Calculations on Cd2HgZnSe4 (space group Cm) with DFT (PBEsol) (remark: doubtful: it includes the strain energy of another functional's geometry) yield an E_form of -0.5 eV/atom. Calculations on trigonal HfZrWN3 (space group No. 156) with AM05 (remark: doubtful: it includes the strain energy of another functional's geometry) yield an E_form of -1.4 eV/atom.